DFT results

an O vacancy holding two H in amorphous InGaZnO4 of low density (4.75 g/cm³), 8 sampled sites that can trap electrons, Fermi level at the conduction band minimum; HSE06 (remark: a learned potential made the glass; not checked against measurements); share of sites whose stable charge is +2 62 %; share of sites whose stable charge is 0 38 %